formula	system	theory	remark	result
Si(100)-(2×1), with one H on each dimer atom, after replacing 3.4 H per nm² by F	reaction H(surface) + 1/2 F2(g) → F(surface) + 1/2 H2(g), 1.18 nm² cell	rev-vdW-DF2//r2SCAN+rVV10	r2SCAN+rVV10 missed its lab check on metals	mean ΔE_rxn from zero up to this coverage -3.68 eV
hydroxyl-terminated bixbyite Y₂O₃(111) (3.1 bridging OH nm⁻²) with an additional 0.5 HF nm⁻² adsorbed	reaction HF(g) → HF(surface, split or whole), in-plane supercell area: 1.94 nm2	rev-vdW-DF2//r2SCAN+rVV10	not checked against measurements	mean ΔE_rxn from zero up to this coverage -2.22 eV
initially bare Al(111), after adsorbing 4.8 H per nm²	reaction 1/2 H2(g) → H(surface), 0.83 nm² cell	rev-vdW-DF2//r2SCAN+rVV10	r2SCAN+rVV10 missed its lab check; a rebuilt layer, which a real surface needn't reach	mean ΔE_rxn from zero up to this coverage 0.15 eV; mean energy change of the reaction on going from 3.6 nm⁻² to this coverage -0.17 eV
Ni(111) + 14.4 H/nm² (adsorbed on the bare surface)	reaction 1/2 H2(g) → H(surface), in-plane supercell area: 0.62 nm2	RPBE//r2SCAN+rVV10	r2SCAN+rVV10 missed its lab check; its electronic state is in doubt	mean ΔE_rxn from zero up to this coverage -0.33 eV; mean energy change of the reaction on going from 9.6 nm⁻² to this coverage -0.22 eV
initially bare Cu(110), after adsorbing 5.6 O per nm²	reaction H2O(g) → O(surface) + H2(g), 0.72 nm² cell	rev-vdW-DF2//r2SCAN+rVV10	r2SCAN+rVV10 missed its lab check; a rebuilt layer, which a real surface needn't reach	mean ΔE_rxn from zero up to this coverage 0.47 eV
Br-substituted GaN(0001) (2.9 OH replaced per nm², top Ga initially 75% OH-capped and 25% H₂O-capped)	reaction OH(surface) + 1/2 Br2(g) → Br(surface) + 1/2 O2(g) + 1/2 H2(g), in-plane supercell area: 1.05 nm2	HSE06//r2SCAN+rVV10	not checked against measurements; a rebuilt layer, which a real surface needn't reach; the polar slab has an unscreened field; the starting surface has a lower form	mean ΔE_rxn from zero up to this coverage 1.38 eV
initially clean monoclinic ZrO₂(1̄11) with 0.8 O per nm² each replaced by 2 Cl	reaction O(surface) + Cl2(g) → 2 Cl(surface) + 1/2 O2(g), in-plane supercell area: 1.33 nm2	RPBE//r2SCAN+rVV10	not checked against measurements	mean ΔE_rxn from zero up to this coverage -0.82 eV
Ir(111), with a quarter layer of O in fcc hollows (2×2), after adsorbing 7.9 Cl per nm²	reaction HCl(g) → Cl(surface) + 1/2 H2(g), 1.02 nm² cell	r2SCAN+rVV10	this method missed its lab check	mean ΔE_rxn from zero up to this coverage -0.45 eV
clean p(2×2)-reconstructed Ge(100) surface with asymmetric (buckled) dimers after uptake of 4.7 F atoms/nm²	reaction 1/2 F2(g) → F(surface), in-plane supercell area: 1.28 nm2	r2SCAN+rVV10	this method missed its lab check on metals	mean ΔE_rxn from zero up to this coverage -3.77 eV; mean energy change of the reaction on going from 3.1 nm⁻² to this coverage -3.74 eV
clean InP(110) surface after uptake of 2.7 F atoms/nm²	reaction F(g) → F(surface), in-plane supercell area: 1.47 nm2	r2SCAN+rVV10	this method missed its lab check on metals; a rebuilt layer, which a real surface needn't reach	mean ΔE_rxn from zero up to this coverage -4.32 eV
initially bare Si0.5Ge0.5(100), with buckled dimers (p(2×2)), after adsorbing 0.8 HF per nm²	reaction HF(g) → HF(surface, split or whole), in-plane supercell area: 1.23 nm2	rev-vdW-DF2//r2SCAN+rVV10	r2SCAN+rVV10 missed its lab check on metals; one random arrangement of the alloy	mean ΔE_rxn from zero up to this coverage -2.23 eV
Mo(110) + 4.8 H/nm² (adsorbed on the bare surface)	reaction H(g) → H(surface), in-plane supercell area: 0.84 nm2	r2SCAN+rVV10	this method missed its lab check	mean ΔE_rxn from zero up to this coverage -3.17 eV
rearranged configuration of F-bearing a-SiO₂ after F-for-O substitution (2.1 O nm⁻², 2 F per O)	reaction O(surface) + 2 HF(g) → 2 F(surface) + H2O(g), in-plane supercell area: 1.45 nm2	RPBE//r2SCAN+rVV10	not checked against measurements; one patch of a glass that a learned potential made	mean ΔE_rxn from zero up to this coverage -1.01 eV; mean energy change of the reaction on going from 1.4 nm⁻² to this coverage -0.79 eV
HF/β-Ga₂O₃(010) (reconstructed, initially bare, HF coverage 7.3 nm⁻²)	reaction HF(g) → HF(surface, split or whole), in-plane supercell area: 1.37 nm2	HSE06//r2SCAN+rVV10	not checked against measurements; a rebuilt layer, which a real surface needn't reach	mean ΔE_rxn from zero up to this coverage -1.56 eV; mean energy change of the reaction on going from 5.1 nm⁻² to this coverage -1.10 eV
initially bare monoclinic HfO2(-111), after replacing 0.8 O per nm² by S	reaction O(surface) + 1/2 S2(g) → S(surface) + 1/2 O2(g), 1.31 nm² cell	rev-vdW-DF2//r2SCAN+rVV10	not checked against measurements	mean ΔE_rxn from zero up to this coverage 1.32 eV
initially bare W(110), after adsorbing 4.7 O per nm²	reaction H2O(g) → O(surface) + H2(g), 0.85 nm² cell	r2SCAN+rVV10	this method missed its lab check	mean ΔE_rxn from zero up to this coverage -2.05 eV
β-Si₃N₄(101̄0) after exchange of 3.0 N/nm² for Cl at a Cl:N ratio of 3:1, starting from the bare surface	reaction N(surface) + 3/2 Cl2(g) → 3 Cl(surface) + 1/2 N2(g), in-plane supercell area: 1.32 nm2	HSE06//r2SCAN+rVV10	not checked against measurements; a rebuilt layer, which a real surface needn't reach; this coverage is unstable against its neighbours, or a lower structure was missed	mean ΔE_rxn from zero up to this coverage -5.81 eV
clean AlN(101̄0) surface after uptake of 2.2 Cl atoms/nm²	reaction HCl(g) → Cl(surface) + 1/2 H2(g), in-plane supercell area: 0.93 nm2	rev-vdW-DF2//r2SCAN+rVV10	not checked against measurements	mean ΔE_rxn from zero up to this coverage -0.86 eV
initially bare (110)-oriented rutile TiO₂ after replacement of 3.5 × 10¹⁴ O atoms/cm² with 2 Cl per atom removed	reaction O(surface) + Cl2(g) → 2 Cl(surface) + 1/2 O2(g), in-plane supercell area: 1.15 nm2	HSE06//r2SCAN+rVV10	not checked against measurements; sensitive to the slab's thickness	mean ΔE_rxn from zero up to this coverage 0.09 eV
hydroxylated α-Al₂O₃(0001) (15.3 μ-OH nm⁻²) after Br-for-OH substitution at 0.7 nm⁻²	reaction OH(surface) + HBr(g) → Br(surface) + H2O(g), in-plane supercell area: 1.37 nm2	r2SCAN+rVV10	not checked against measurements	mean ΔE_rxn from zero up to this coverage 0.34 eV
originally pristine wurtzite-type ZnO(101̄0) surface carrying 17.9 H adatoms per nm²	reaction H(g) → H(surface), in-plane supercell area: 1.34 nm2	RPBE//r2SCAN+rVV10	not checked against measurements; a rebuilt layer, which a real surface needn't reach	mean ΔE_rxn from zero up to this coverage -2.41 eV
initially bare diamond(100), with symmetric dimers (2×1), after adsorbing 2.0 H per nm²	reaction 1/2 H2(g) → H(surface), 1.01 nm² cell	r2SCAN+rVV10	this method missed its lab check on metals; r2SCAN+rVV10's magnetism here may be an artefact	mean ΔE_rxn from zero up to this coverage -2.08 eV
clean GaAs(110) surface after uptake of 1.5 Cl atoms/nm²	reaction Cl(g) → Cl(surface), in-plane supercell area: 1.35 nm2	rev-vdW-DF2//r2SCAN+rVV10	r2SCAN+rVV10 missed its lab check on metals	mean ΔE_rxn from zero up to this coverage -2.97 eV
Pt(110) + 1.1 Cl/nm² (adsorbed on the bare surface)	reaction 1/2 Cl2(g) → Cl(surface), in-plane supercell area: 0.87 nm2	rev-vdW-DF2//r2SCAN+rVV10	r2SCAN+rVV10 missed its lab check; its electronic state is in doubt; r2SCAN+rVV10's magnetism here may be an artefact	mean ΔE_rxn from zero up to this coverage -1.99 eV